HSE06//r²SCAN+rVV10 predicts that the clean (2×2) adatom-reconstructed Si(111) surface, with rest atoms, after uptake of 1.3 H atoms/nm² (1.53 nm² cell) (remark: r2SCAN+rVV10 missed its lab check on level shifts) has a valence band edge of the slab, referenced to the vacuum level of -4.71 eV and a conduction band edge position of the slab vs. vacuum of -4.20 eV.

r²SCAN+rVV10 gives a full inhibitor layer of trichloro(propyl)silane (bound by Si(nPr)Cl3 + H* → SiC3H7Cl2* + HCl) on amorphous HfO2 with 6.7 OH per 100 Å² of surface (1.19 nm² cell, 2.5 molecules per nm²) (remark: one patch of a glass that a learned potential made) an energy of the highest occupied electronic state of the slab with respect to the vacuum level of -6.00 eV and an E_LUMO of the slab relative to E_vac of -1.71 eV.

r²SCAN+rVV10 gives the reaction N (adatom) + Ge (top layer) → N (top layer) + Ge (adatom) (incorporation of an adatom) on clean Si(001)-2×1, with its top layer of Ge (2.36 nm² cell) (remark: its k-points omit Γ, so the gap may be too wide) a highest occupied level of the slab (with N as an adatom, relative to vacuum) of -5.17 eV, a lowest unoccupied level of the slab (with N as an adatom, relative to vacuum) of -4.81 eV, a highest occupied level of the slab (with N in the top layer, and the Ge atom that it displaced as an adatom nearby, relative to vacuum) of -5.07 eV and a lowest unoccupied level of the slab (with N in the top layer, and the Ge atom that it displaced as an adatom nearby, relative to vacuum) of -4.40 eV.

r²SCAN+rVV10 gives the etch step (*O)3Si(OH) + HF(g) + HF(g) → (*O)2SiF(OH) + *OH + HF(g) (HF breaking the Si-O back bond, with a second HF as the proton's relay) on amorphous SiO2 with 1.4 free OH per nm² (at the Si that starts bonded to O at 1.62, O at 1.64, O at 1.64 and O at 1.66 Å, whose 1.66 Å bond breaks, 1.45 nm² cell) (remark: one patch of a glass that a learned potential made; one site of one small amorphous model; the surface is metastable, as it has a lower form) an E_HOMO − E_vac of the slab before reaction of -8.00 eV and an energy of the lowest unoccupied state of the initial slab, referenced to vacuum of -2.21 eV.

r²SCAN+rVV10 gives the etch step (*Ge)2(*GeH)SiH + HF(g) → (*Ge)(*GeH)SiHF + *GeH (HF breaking the Si-Ge back bond) on Si0.5Ge0.5(100)(2×1) with two H per dimer (one on each atom) (at the Si that starts bonded to H at 1.49, Ge at 2.38, Ge at 2.39 and Ge at 2.45 Å, whose 2.39 Å bond breaks, 1.22 nm² cell) (remark: its k-points omit Γ, so the gap may be too wide; one random arrangement of the alloy) an E_HOMO − E_vac of the slab before reaction of -5.06 eV and an energy of the lowest unoccupied state of the initial slab, referenced to vacuum of -3.38 eV.

r²SCAN+rVV10 gives a full inhibitor layer of ethanol (bound by EtOH + OH* → C2H5O* + H2O) on amorphous Al2O3 with 7.2 OH per nm² (1.11 nm² cell, 5.4 molecules per nm²) (remark: one patch of a glass that a learned potential made; the slab has a lower form) an energy of the highest occupied electronic state of the slab with respect to the vacuum level of -5.67 eV and an E_LUMO of the slab relative to E_vac of -1.81 eV.

r²SCAN+rVV10 predicts that the etch step (*N)2SiF2 + HCl(g) → (*N)SiClF2 + *NH (HCl breaking the Si-N back bond; once the site has reacted with 1 HF) on amorphous Si3N4 surface with 4.3 F/nm² and 4.3 NH/nm² (at the Si that starts bonded to F at 1.58, F at 1.58, N at 1.72 and N at 1.74 Å, whose 1.72 Å bond breaks, 1.16 nm² cell) (remark: one patch of a glass that a learned potential made; one site of one small amorphous model; the surface is metastable, as it has a lower form) has an E_HOMO − E_vac of the slab before reaction of -6.28 eV and an energy of the lowest unoccupied state of the initial slab, referenced to vacuum of -2.10 eV.

r²SCAN+rVV10 gives initially bare GaAs(110), after adsorbing 4.4 Cl per nm² (1.35 nm² cell) (remark: a rebuilt layer, which a real surface needn't reach; this method missed its lab check on level shifts) a valence band edge of the slab, referenced to the vacuum level of -6.07 eV and a conduction band edge position of the slab vs. vacuum of -4.77 eV.

r²SCAN+rVV10 gives HF-treated TiO2 anatase (101) (bare before treatment, 5.2 HF/nm² adsorbed) (1.16 nm² cell) a valence band edge of the slab, referenced to the vacuum level of -7.85 eV and a conduction band edge position of the slab vs. vacuum of -5.11 eV.

r²SCAN+rVV10 predicts that the etch step (*Ge)2(*GeH)GeF + HF(g) → (*Ge)2GeF2 + *GeH2 (HF breaking the Ge-Ge dimer bond) on H-Ge(100) surface (2×1, 1 H on each dimer atom) (1.28 nm² cell) (remark: its k-points omit Γ, so the gap may be too wide) has an E_HOMO − E_vac of the slab before reaction of -5.22 eV and an energy of the lowest unoccupied state of the initial slab, referenced to vacuum of -3.83 eV.

r²SCAN+rVV10 gives initially bare m-ZrO2(-111) after adsorption of 5.3 HF/nm² (1.33 nm² cell) (remark: a rebuilt layer, which a real surface needn't reach) a valence band edge of the slab, referenced to the vacuum level of -6.89 eV and a conduction band edge position of the slab vs. vacuum of -2.81 eV.

r²SCAN+rVV10 predicts that the etch step HBr(g) → Br (on 1 Ga) + H (on 1 N) (HBr splitting its H-Br bond, starting over Ga and N) on uncovered GaN (10-10) crystal face (0.99 nm² cell) has an E_HOMO − E_vac of the slab before reaction of -5.88 eV, an energy of the lowest unoccupied state of the initial slab, referenced to vacuum of -3.96 eV and an out-of-plane dipole change per cell with the reaction products still adsorbed (relative to the surface before reaction, positive outwards) of -0.23 e Å.

r²SCAN+rVV10 gives the reaction AsH2C(CH3)3(g) → AsHC(CH3)3* + H* (dissociative adsorption; AsHC(CH3)3 goes to the In atom and H to the P atom) at two top atoms that surface each other across a trough (bare In and bare P) on clean InP(110) surface (1.47 nm² cell) (remark: its k-points omit Γ, so the gap may be too wide) an E_HOMO − E_vac of the slab before the reaction step of -5.61 eV and an E_LUMO of the slab vs. vacuum (before the step) of -3.66 eV.

r²SCAN+rVV10 predicts that the reaction H* + H* → H2(g) (recombinative desorption) at an adatom and the nearest rest atom (N-H and Al-H) on H-covered AlN(0001)-2×2 with N adatoms (1.00 nm² cell) (remark: its k-points omit Γ, so the gap may be too wide) has an E_HOMO − E_vac of the slab before the reaction step of -6.34 eV, an E_LUMO of the slab vs. vacuum (before the step) of -1.99 eV and an energy of the slab's highest occupied state with respect to vacuum after reaction and desorption of any gaseous byproduct of -4.95 eV.

HSE06//r²SCAN+rVV10 gives 1L-MoS2 after adsorption of 2.9 F/nm² (1.40 nm² cell) (remark: a rebuilt layer, which a real surface needn't reach) a valence band edge of the slab, referenced to the vacuum level of -6.16 eV and a conduction band edge position of the slab vs. vacuum of -5.39 eV.

r²SCAN+rVV10 predicts that the etch step HBr(g) → Br (on 1 Cu) + H (on 1 O) (HBr splitting its H-Br bond, starting over Cu and O) on uncovered Cu2O (111) crystal face (1.24 nm² cell) (remark: the surface is metastable, as it has a lower form) has an E_HOMO − E_vac of the slab before reaction of -5.20 eV, an energy of the lowest unoccupied state of the initial slab, referenced to vacuum of -4.31 eV and an out-of-plane dipole change per cell with the reaction products still adsorbed (relative to the surface before reaction, positive outwards) of -0.05 e Å.

r²SCAN+rVV10 gives the etch step *GeF2 + HCl(g) → *GeF2-Cl + H (on 1 O) (HCl splitting its H-Cl bond) on fluorinated rutile GeO2(110), with 5.6 terminal F and 5.6 bridging F per nm² (at a site with one Ge that starts bonded to O at 1.84, O at 1.84, O at 1.86, O at 1.86, F at 1.92 and F at 1.92 Å, 1.07 nm² cell) (remark: sensitive to the slab's thickness) an E_HOMO − E_vac of the slab before reaction of -9.76 eV, an energy of the lowest unoccupied state of the initial slab, referenced to vacuum of -7.01 eV and a change in surface-normal dipole per cell at the TS vs. the pre-reaction surface (outward positive) of -0.04 e Å.

r²SCAN+rVV10 gives an inhibitor layer of aniline (bound by aniline + OH* → C6H6N* + H2O) on amorphous WO3 with 4.1 OH per nm² (a model of tungsten's native oxide) (1.46 nm² cell, 0.7 molecules per nm²) (remark: one patch of a glass that a learned potential made; this layer may not form) an energy of the highest occupied electronic state of the slab with respect to the vacuum level of -6.09 eV and an E_LUMO of the slab relative to E_vac of -4.90 eV.

r²SCAN+rVV10 predicts that the etch step CH3Cl(g) → CH3 (on 1 O) + Cl (on 1 Sn) (CH3Cl breaking its C-Cl bond) on bare rutile SnO2(110) (1.29 nm² cell) (remark: sensitive to the slab's thickness) has an E_HOMO − E_vac of the slab before reaction of -7.83 eV, an energy of the lowest unoccupied state of the initial slab, referenced to vacuum of -6.43 eV and a change in surface-normal dipole per cell at the TS vs. the pre-reaction surface (outward positive) of 0.32 e Å.

r²SCAN+rVV10 gives a neutral Ga atom on Al's site in clean AlN(11-20) surface (1.07 nm² cell) (remark: its k-points omit Γ, so the gap may be too wide) a highest occupied level of the slab (with Ga in the fifth atomic layer, relative to vacuum) of -6.13 eV and a lowest unoccupied level of the slab (with Ga in the fifth atomic layer, relative to vacuum) of -2.07 eV.

r²SCAN+rVV10 predicts that the HCl-exposed hydroxylated wurtzite ZnO(0001) surface (initially 5.6 bridging OH per nm², 1.8 HCl per nm² adsorbed) (1.08 nm² cell) (remark: a rebuilt layer, which a real surface needn't reach; the polar slab has an unscreened field) has a valence band edge of the slab, referenced to the vacuum level of -5.70 eV and a conduction band edge position of the slab vs. vacuum of -4.02 eV.

r²SCAN+rVV10 gives a full inhibitor layer of trimethoxy(propyl)silane (bound by Si(nPr)(OMe)3 → SiC5H13O2* + CH3O*) on amorphous MoO3 with 4.1 OH per nm² (a model of molybdenum's native oxide) (1.46 nm² cell, 1.4 molecules per nm²) (remark: not fully relaxed; one patch of a glass that a learned potential made; the reference surface relaxed to a lower form) an energy of the highest occupied electronic state of the slab with respect to the vacuum level of -6.66 eV and an E_LUMO of the slab relative to E_vac of -4.34 eV.